[HSE] Bi₂TaVO₈ in No. 13, m/n superlattice, m = 2, n = 2: theoretical energy band gap = 3.90 eV
[vdW-DF2] VFe2Pt2 in C2/m (remark: doubtful): net magnetic moment μ = 0.82 Bohr magnetons per atom
[r²SCAN] Li2Lu2Pd2SiGe in R3m, 1 + 1 superlattice: electron effective mass = 0.36 m_e
[PET-MAD-S 1.6 (machine-learned potential)] Sc₂TaNbN₄ in No. 160, m/n superlattice, m = 1, n = 1: modulus of rigidity (Hill average) = 185.5 GPa, Young's modulus E in the Hill approximation = 447.7 GPa, elastic tensor component C11 = 506.5 GPa, elastic tensor component C12 = 120.4 GPa, elastic tensor component C13 = 118.0 GPa, elastic tensor component C33 = 568.6 GPa
[evGW@r2SCAN] Mg₃ZnSe₂S₂ in No. 35, m/n superlattice, m = 1, n = 1: median photon energy of the optical transitions = 8.592 eV
[PBEsol+DMFT] TiCu₃ in No. 59: largest paramagnetic-state d-shell local moment at long times = 0.227 μB, maximum instantaneous local moment of a d shell = 1.688 μB, mass enhancement factor = 1.174
[TM] ordered TiSe₀.₅S₀.₅ in No. 187, m/n superlattice, m = 2, n = 2: near-Fermi-level density of states (DOS, window half-width ≈ 0.4 eV) = 0.308 states/eV per atom
[LDA] Cd₂MgSe₂Te in No. 44 (remark: doubtful: it includes the strain energy of another functional's geometry): ΔE_f = -0.65 eV per atom
[r2SCAN+rVV10] Mn₂FeIr₂CoAlGa in No. 25, m/n superlattice, m = 1, n = 1: theoretical energy band gap = 0.00 eV
[r²SCAN] AuCu₃ in No. 139: near-Fermi-level density of states (DOS, window half-width ≈ 0.4 eV) = 0.275 states/eV per atom
[PET-MAD-S 1.6+D3(BJ) (machine-learned potential)] ordered Si₀.₅Ge₀.₅S₂ in No. 4: ΔE_f = -0.66 eV per atom
[r²SCAN] Ti₂W₂C₃ in No. 12: mean atomic volume = 11.3 Å³/atom
[MACE-MPA-0 (machine-learned potential)] AgScS2 in I-42d: incompressibility = 49 GPa
[OFR2] CuPtAl₃ in No. 10, m/n superlattice, m = 1, n = 1: near-Fermi-level density of states (DOS, window half-width ≈ 0.4 eV) = 0.205 states/eV per atom
[LDA] ordered Cr₂As₀.₅P₀.₅ in No. 129, m/n superlattice, m = 2, n = 2 (remark: not the ground state): ΔE_f = 0.17 eV per atom
[GGA-PBEsol] InAl2GaAsPSb2 in P1, 2 + 2 superlattice: ΔE_f = -0.22 eV per atom